First-principles data

Ba3H5Cl (space group R3m) / r²SCAN+rVV10 / E_f: -1.0 eV per atom
Mg2CrO4Br2 (space group Amm2) / DFT (PBE) / calculated smallest direct gap: 2.23 eV
orthorhombic Cs-Ba-Bi compound CsBaBi (space group Pnma) / DFT (PBE) / E_f: -0.7 eV per atom
hexagonal NbFeB (niobium iron boride) (space group P-62m) / r2SCAN meta-GGA / magnetization allowing for noncollinear spins: 0.00 T / energy of the FM state above the lowest magnetic order (collinear or noncollinear): 148 meV per magnetic atom
cubic Mg3MnS4 (magnesium manganese sulfide) (space group P-43m) / r²SCAN+rVV10 / E_f: -1.5 eV per atom
tetragonal SrPbMnO4 (strontium lead manganese oxide) (space group P4/mbm), double counting: following, kelvin: 600 / PBEsol+DMFT at 600 K / magnetic-ion contribution to the states at the poorer edge of that gap: 17 %
orthorhombic RbSbO3 (space group Cmmm) / HSE06 hybrid DFT / calculated bandgap: 1.6 eV
hexagonal Sc-Ti-Mn-Fe compound Sc2Ti2Mn3Fe5 (space group P-6m2) / r2SCAN meta-GGA / D_calc: 6.02 g/cm3 / energy above the convex hull of competing phases: 59 meV per atom / cohesive energy: 4.33 eV per atom / N(EF): 0.57 per eV per atom
orthorhombic Sc-Ni-Sn compound ScNiSn (space group Pnma) / r2SCAN meta-GGA / bulk modulus K: 109 GPa
Chevrel-phase HgMo6Se8 / r2SCAN meta-GGA / calculated bandgap: 0.0 eV
LiLu3Co2C3 (space group Cccm) / r2SCAN meta-GGA / magnetization M: 0.0 μB/atom
monoclinic Hf5Sn2Te4S8 (space group C2/m) / r²SCAN+rVV10 / calculated bandgap: 0.7 eV
orthorhombic Ta3FeB3 (tantalum iron boride) (space group Cmcm) / r2SCAN meta-GGA / mean atomic volume: 11 A^3/atom
tetragonal La-Rh-Cd compound La2Rh2Cd (space group P4/mbm) / r2SCAN meta-GGA / D_calc: 8.50 g/cm3 / energy above the convex hull of competing phases: 51 meV per atom / cohesive energy: 4.63 eV per atom / N(EF): 0.66 per eV per atom
orthorhombic Eu-Ga compound EuGa (space group Cmcm) / DFT (PBE) / E_f: -0.5 eV per atom
rhombohedral NiMnO3 (nickel manganese oxide) (space group R3c) / r²SCAN+U / mean atomic volume: 9 A^3/atom
β-yttrium(III) fluoride / r2SCAN meta-GGA / bulk modulus K: 123 GPa
tetragonal Tl2CuGaF6 (thallium copper gallium fluoride) (space group I4/mmm), ISPIN = 1 / r²SCAN+U / E_f: -2.2 eV per atom
orthorhombic CrUO6 (chromium uranium oxide) (space group Ama2) / r²SCAN+U / magnetization M: 0.0 μB/atom
tetragonal EuPd2Si2 (europium palladium silicide) (space group I4/mmm) / r2SCAN meta-GGA / largest atom-resolved magnetic moment: 6.71 Bohr magnetons / magnetic polarization J: 0.00 T / abs((N_↑ − N_↓)/(N_↑ + N_↓)) at EF: 0.0 % / energy by which FM order is favored over the best competing order: -19 meV per magnetic atom
TiOsSi (space group Ima2) / DFT (PBE) / E_f: -0.8 eV per atom
monoclinic CsCrCl4 (cesium chromium chloride) (space group C2/c) / DFT (PBE) / magnetization M: 0.5 μB/atom
monoclinic Lu4Ta2O11 (lutetium tantalum oxide) (space group P2) / DFT (PBE) / D_calc: 9.23 g/cm3 / energy above the convex hull of competing phases: 99 meV per atom / cohesive energy: 7.16 eV per atom
tetragonal Rb2PdI2Br4 (space group I4/mmm) / HSEsol / E_f: -1.0 eV per atom